Computed values

| compound | space group | functional | calculated band gap [eV] |
|---|---|---|---|
| Li2TaNbO6 | R-3 | PBEsol | 2.83 |